First-principles data

[PBE] In3GaSe3S3 [P1]: energy relative to the composition-weighted average of In3GaS6 and In3GaSe6 in their R3 forms = 5.780 meV/atom